{"compound": "(11-20)-oriented trigonal SrZnBiH surface", "space_group": "P3m1", "system": "film thickness 9.0 Å", "method": "DFT (PBEsol)", "ionization energy [eV]": 4.29}
{"compound": "InGa4PAs4", "space_group": "Imm2", "system": "(100) surface, 8.1 Å film", "method": "DFT (r2SCAN)", "ionization energy [eV]": 5.11}
{"compound": "EuCrO3", "space_group": "Pnma", "system": "(001) surface, 8.0 Å film", "method": "hybrid DFT (HSE06)", "remark": "not the ground state; doubtful: a label or description may not fit the structure that was computed", "ionization energy [eV]": 5.64}
{"compound": "tetragonal TaN (tantalum(III) nitride)", "space_group": "I41md", "system": "(110) surface plane, film thickness 17.4 Å", "method": "DFT (PBEsol)", "ionization energy [eV]": 3.19}
{"compound": "HgZn4S3Te2", "space_group": "Cm", "system": "(010) surface, 8.1 Å film", "method": "DFT (r2SCAN)", "ionization energy [eV]": 5.84}
{"compound": "CsZnAs", "space_group": "C2/m", "system": "(010) surface, 6.3 Å film", "method": "TM", "ionization energy [eV]": 3.55}
{"compound": "MgCd2Cl6", "system": "neutral Vac_Cl (next to 3 Cd) in a sheet, calculated in a cell of 27 atoms", "method": "hybrid DFT (HSE06)", "remark": "doubtful", "ionization energy [eV]": 5.78}
{"compound": "(11-20)-oriented rhombohedral SnGeSeTe surface", "space_group": "R3m", "system": "film thickness 8.4 Å", "method": "HSE06@PBE", "ionization energy [eV]": 5.04}
{"compound": "trigonal TeAsCl", "space_group": "P3m1", "system": "2D slab, 2 layers thick", "method": "HSE06+D3(BJ)", "remark": "doubtful", "ionization energy [eV]": 4.06}
{"compound": "InAl3Sb4", "space_group": "Cm", "system": "(010) surface, 6.6 Å film", "method": "HSE12", "ionization energy [eV]": 5.36}
{"compound": "Sb2SeTe2", "system": "2D slab", "method": "rVV10", "ionization energy [eV]": 5.29}
{"compound": "Ca2PbBr6", "system": "Cl substituting for Br (next to 1 Ca and 2 Pb) in a sheet, 1 in 18", "method": "r2SCAN+rVV10", "ionization energy [eV]": 7.42}